compound	space group	case	method	DOS within ~0.2 eV of EF [states/eV per atom]
Nb5Se4	I4/m	+0.75% uniaxial strain along [100]	GFN1-xTB (tight binding)	1.506